* TiMnRuAl in F-43m, spins up-up-down-down: PBEsol lattice parameter a 5.970 Å, calculated density 7.207 g/cc, average nearest-neighbor distance ⟨dNN⟩ 2.585 Å
* orthorhombic LaLu2TaO7 in Cmcm, no. 63, (001) in-plane biaxial strain of +0.75%: r2SCAN lattice parameter a 7.537 Å, lattice constant b 10.55 Å, unit cell dimension c 7.496 Å, calculated density 8.713 g/cc, average nearest-neighbor distance ⟨dNN⟩ 2.093 Å, minimum first-shell distance around Ta 1.989 Å